1. 4H-carborundum, Al-on-Si substitution next to an Al-on-Si substitution, 4H polytype, charge 0, spin 1, on the quasi-cubic site of Si and the quasi-cubic site of Si, about Cs symmetry, nucleus: Si with 4 C at 1.83 to 1.90 Å, 1.83 Å from the atom with the most spin: PBEsol on HSE06 geometries (remark: the ground state is unsure; probably depends on the cell's size; the isotropic part lacks core polarization) isotropic ²⁹Si hyperfine coupling a 7.44 MHz, axial ²⁹Si hyperfine coupling b (A∥ = a + 2b) -0.08 MHz
2. β-trisilicon tetranitride (P6₃/m, no. 176), Ag-on-Si substitution, charge -1, spin 1, about Cs symmetry, nucleus: Si with 4 N at 1.69 to 1.74 Å, 3.19 Å from the atom with the most spin, mean of 2 alike: DD-PBE0 on HSE06 geometries (remark: the isotropic part lacks core polarization) isotropic ²⁹Si hyperfine coupling a 6.46 MHz, axial ²⁹Si hyperfine coupling b (A∥ = a + 2b) -0.82 MHz